First-principles data

| Crystal | Case | Functional | Remark | Result |
|---|---|---|---|---|
| bare W(110) | reaction [C5H7O2]* + MoCp2H2 → H* + [C5H7O2]MoH(C5H5)2* (MoCp2H2 = bis(cyclopentadienyl)dihydridomolybdenum) at a full inhibitor layer of acetylacetone (enol) (bound by Hacac → C5H7O2* + ½ H2; 2.7 per nm²), 1.48 nm² cell, gas at 10 Pa | transition-state theory on r2SCAN+rVV10 | not checked against measurements; from a constrained structure, not a true saddle; the final products' energy is unknown; with estimated vibrations | log10 of the net rate per site in s⁻¹, ignoring competing reactions (150 °C) -60.9; log10 of the net rate per site in s⁻¹, ignoring competing reactions (250 °C) -49.5; log10 of the net rate per site in s⁻¹, ignoring competing reactions (350 °C) -41.6 |
| bare Ru(0001) | reaction Ru(tmm)(CO)3 → C7H5O3Ru* + H* (by C-H scission; Ru(tmm)(CO)3 = tricarbonyl(trimethylenemethane)ruthenium) at a full inhibitor layer of diethyl sulfide (bound by Et2S → C2H5S* + C2H5*; 2.5 per nm²), 1.57 nm² cell, gas at 10 Pa | transition-state theory on rev-vdW-DF2//r2SCAN+rVV10 | not checked against measurements; from a constrained structure, not a true saddle; the inhibitors move aside, over an unknown barrier; the top may be a constrained point on the way into the layer; with estimated vibrations | log10 of the net rate per site in s⁻¹, ignoring competing reactions (150 °C) -8.9; log10 of the net rate per site in s⁻¹, ignoring competing reactions (250 °C) -7.4; log10 of the net rate per site in s⁻¹, ignoring competing reactions (350 °C) -6.3 |
| amorphous HfO2 with 6.7 OH per 100 Å² of surface | reaction [C4H9S]* + LaCp3 → C5H5* + [C4H9S]La(C5H5)2* (LaCp3 = tris(cyclopentadienyl)lanthanum) at a full inhibitor layer of butanethiol (bound by BuSH + OH* → C4H9S* + H2O; 3.3 per nm²), 1.19 nm² cell, gas at 10 Pa | transition-state theory on ωB97M-V//r2SCAN+rVV10 | not checked against measurements; an unconfirmed saddle; in the adsorbed product the ligand only bridges to the surface; one patch of a glass that a learned potential made; the product can fall back, so it assumes a further step that takes 1 s; with estimated vibrations | log10 of the net rate per site in s⁻¹, ignoring competing reactions (150 °C) -8.4; log10 of the net rate per site in s⁻¹, ignoring competing reactions (250 °C) -7.6; log10 of the net rate per site in s⁻¹, ignoring competing reactions (350 °C) -8.8 |
| bare TiN(100) | reaction Mo(CO)6 → Mo(CO)5* + CO* at a full inhibitor layer of benzotriazole (bound by benzotriazole → C6H4N3* + ½ H2; 5.0 per nm²), 1.78 nm² cell, gas at 10 Pa | transition-state theory on rev-vdW-DF2//r2SCAN+rVV10 | not checked against measurements; from a constrained structure, not a true saddle; the final products' energy is unknown; with estimated vibrations | log10 of the net rate per site in s⁻¹, ignoring competing reactions (150 °C) -92.0; log10 of the net rate per site in s⁻¹, ignoring competing reactions (250 °C) -74.8; log10 of the net rate per site in s⁻¹, ignoring competing reactions (350 °C) -63.1 |
| amorphous SiO2 with 4.1 OH per nm² | reaction RuCpEt(CO)2 → Ru(C5H5)Et(CO)* + CO (RuCpEt(CO)2 = dicarbonyl(cyclopentadienyl)(ethyl)ruthenium) at a full inhibitor layer of bis(dimethylamino)dimethylsilane (bound by SiMe2(NMe2)2 + H* → SiC4H12N* + C2H7N; 2.1 per nm²), less one molecule per cell,, 1.45 nm² cell, gas at 10 Pa | transition-state theory on HSE06-D3(BJ)//r2SCAN+rVV10 | not checked against measurements; a product has no bond to the surface, and might desorb; from a constrained structure, not a true saddle; one patch of a glass that a learned potential made; the reference layer relaxed to a lower form; the slab has a lower form; with estimated vibrations | log10 of the net rate per site in s⁻¹, ignoring competing reactions (150 °C) -22.8; log10 of the net rate per site in s⁻¹, ignoring competing reactions (250 °C) -18.6; log10 of the net rate per site in s⁻¹, ignoring competing reactions (350 °C) -15.8 |
| hydroxylated (0001) surface of hexagonal La2O3 with 10.0 OH groups per nm² | reaction Ru(tmm)(CO)3 → Ru(tmm)(CO)2* + CO (Ru(tmm)(CO)3 = tricarbonyl(trimethylenemethane)ruthenium) at a full inhibitor layer of aniline (bound by aniline + OH* → C6H6N* + H2O; 3.3 per nm²), less one molecule per cell,, 1.20 nm² cell, gas at 10 Pa | transition-state theory on r2SCAN+rVV10 | not checked against measurements; the slab has a lower form; the surface has many forms, and lower ones may exist; with estimated vibrations | log10 of the net rate per site in s⁻¹, ignoring competing reactions (150 °C) -15.4; log10 of the net rate per site in s⁻¹, ignoring competing reactions (250 °C) -12.7; log10 of the net rate per site in s⁻¹, ignoring competing reactions (350 °C) -10.9 |
| bare TaN(100), cubic phase, distorted | reaction Ru(EtCp)(NC4H4) → Ru(NC4H4)* + EtCp* (Ru(EtCp)(NC4H4) = (ethylcyclopentadienyl)(pyrrolyl)ruthenium), 1.54 nm² cell, gas at 10 Pa | transition-state theory on rev-vdW-DF2//r2SCAN+rVV10 | this method missed its lab check on sticking probabilities; a higher saddle may lie on the way; a structure isn't fully relaxed; crowded by its periodic images; its electronic state is in doubt; the adsorbed molecule has a nearly broken bond; the ideal slab's distortion is peculiar to this cell; the product can fall back, so it assumes a further step that takes 1 s; with estimated vibrations | log10 of the net rate per site in s⁻¹, ignoring competing reactions (150 °C) -8.6; log10 of the net rate per site in s⁻¹, ignoring competing reactions (250 °C) -7.0; log10 of the net rate per site in s⁻¹, ignoring competing reactions (350 °C) -5.9; log10 of the net rate per site in s⁻¹, ignoring competing reactions (450 °C) -5.1 |
| amorphous MoO3 surface bearing 4.1 OH groups per square nanometer, a model of the native oxide on Mo metal | reaction O-H* + Hf(NMe2)4 → O-Hf(NMe2)3* + HNMe2 (Hf(NMe2)4 = tetrakis(dimethylamido)hafnium) at a full inhibitor layer of bis(dimethylamino)dimethylsilane (bound by SiMe2(NMe2)2 + H* → SiC4H12N* + C2H7N; 2.0 per nm²), less one molecule per cell,, 1.46 nm² cell, gas at 10 Pa | transition-state theory on rev-vdW-DF2//r2SCAN+rVV10 | not checked against measurements; from a constrained structure, not a true saddle; its electronic state is in doubt; one patch of a glass that a learned potential made; with estimated vibrations | log10 of the net rate per site in s⁻¹, ignoring competing reactions (150 °C) 4.1; log10 of the net rate per site in s⁻¹, ignoring competing reactions (250 °C) 4.1; log10 of the net rate per site in s⁻¹, ignoring competing reactions (350 °C) 4.0 |
| clean Mo(110) | reaction [C6H17N2Si]* + Mo(MeCp)(CO)2(NO) → [C6H17N2Si]Mo(MeCp)(CO)(NO)* + CO (Mo(MeCp)(CO)2(NO) = dicarbonyl(methylcyclopentadienyl)(nitrosyl)molybdenum) at a full inhibitor layer of bis(dimethylamino)dimethylsilane (bound by SiMe2(NMe2)2 → SiC6H17N2* + ½ H2; 2.0 per nm²), 1.54 nm² cell, gas at 10 Pa | transition-state theory on optB88-vdW//r2SCAN+rVV10 | not checked against measurements; an unconfirmed saddle; the separated products may be too high; with estimated vibrations | log10 of the net rate per site in s⁻¹, ignoring competing reactions (150 °C) -20.7; log10 of the net rate per site in s⁻¹, ignoring competing reactions (250 °C) -17.6; log10 of the net rate per site in s⁻¹, ignoring competing reactions (350 °C) -15.4 |
| clean Cu(111) | reaction Ru(EtCp)2 → Ru(EtCp)* + EtCp* (Ru(EtCp)2 = bis(ethylcyclopentadienyl)ruthenium) at a full inhibitor layer of 1,3-diisopropylimidazol-2-ylidene (bound by IiPr → IiPr*; 1.3 per nm²), less one molecule per cell,, 1.48 nm² cell, gas at 10 Pa | transition-state theory on r2SCAN+rVV10 | not checked against measurements; with estimated vibrations | log10 of the net rate per site in s⁻¹, ignoring competing reactions (150 °C) -10.9; log10 of the net rate per site in s⁻¹, ignoring competing reactions (250 °C) -8.9; log10 of the net rate per site in s⁻¹, ignoring competing reactions (350 °C) -7.6 |
| Si(110), with one H on each top Si atom | reaction Ru(dmbd)(CO)3 → Ru(dmbd)(CO)2* + CO (Ru(dmbd)(CO)3 = tricarbonyl(2,3-dimethylbutadiene)ruthenium), 1.25 nm² cell, gas at 10 Pa | transition-state theory on ωB97M-V//r2SCAN+rVV10 | r2SCAN+rVV10 missed its lab check on sticking probabilities | log10 of the net rate per site in s⁻¹, ignoring competing reactions (150 °C) -12.6; log10 of the net rate per site in s⁻¹, ignoring competing reactions (250 °C) -10.3; log10 of the net rate per site in s⁻¹, ignoring competing reactions (350 °C) -8.7; log10 of the net rate per site in s⁻¹, ignoring competing reactions (450 °C) -7.5 |
| amorphous Al2O3 with 7.2 OH per 100 Å² of surface | reaction WF6 → WF5* + F* at a full inhibitor layer of (dimethylamino)trimethylsilane (bound by SiMe3(NMe2) + H* → SiC3H9* + C2H7N; 2.7 per nm²), 1.11 nm² cell, gas at 10 Pa | transition-state theory on HSE06-D3(BJ)//r2SCAN+rVV10 | not checked against measurements; one patch of a glass that a learned potential made; the product can fall back, so it assumes a further step that takes 1 s; the slab has a lower form; with estimated vibrations | log10 of the net rate per site in s⁻¹, ignoring competing reactions (250 °C) -22.3; log10 of the net rate per site in s⁻¹, ignoring competing reactions (400 °C) -20.3; log10 of the net rate per site in s⁻¹, ignoring competing reactions (550 °C) -19.0 |
| bare Co(0001) | reaction Hf(NMe2)4 → Hf(NMe2)3* + NMe2* (Hf(NMe2)4 = tetrakis(dimethylamido)hafnium) at a full inhibitor layer of butanal (bound by butanal → C4H7O* + ½ H2; 6.1 per nm²), 1.47 nm² cell, gas at 10 Pa | transition-state theory on r2SCAN+rVV10 | not checked against measurements; a structure isn't fully relaxed; from a constrained structure, not a true saddle; the final products' energy is unknown; with estimated vibrations | log10 of the net rate per site in s⁻¹, ignoring competing reactions (150 °C) -68.9; log10 of the net rate per site in s⁻¹, ignoring competing reactions (250 °C) -56.8; log10 of the net rate per site in s⁻¹, ignoring competing reactions (350 °C) -48.5 |
| Si-OH/Ge-H-terminated Si0.5Ge0.5(100), every dimer having OH on its Si and H on its Ge, on alternate sides of the row | reaction HfCl4 → HfCl3* + Cl* (opening one of the surface's Si-Si bonds), 1.22 nm² cell, gas at 10 Pa | transition-state theory on r2SCAN+rVV10 | this method missed its lab check on sticking probabilities; a lower path may exist; one random arrangement of the alloy; the product can fall back, so it assumes a further step that takes 1 s; with estimated vibrations | log10 of the net rate per site in s⁻¹, ignoring competing reactions (150 °C) -30.0; log10 of the net rate per site in s⁻¹, ignoring competing reactions (250 °C) -26.5; log10 of the net rate per site in s⁻¹, ignoring competing reactions (350 °C) -24.4; log10 of the net rate per site in s⁻¹, ignoring competing reactions (450 °C) -22.9 |